Computed values

Crystal	Space group	Method	Average volume per atom [A^3/atom]
Ga2Te5	Cmc21	HSE06+D3	33
Rh3Pd	P4/mmm	r2SCAN	14